Computed values

When GaN5Sc3Y in I4mm is calculated with DFT (PBEsol), the heat of formation is -1.55 eV/atom.

We ran DFT (PBEsol) on vanadium(IV) sulfide in Pnnm and found that its heat of formation is -0.89 eV/atom.